WO3 (Pm-3m, No. 221) / DFT (PBE) / energy relative to the P-421m structure: 27.71 meV/atom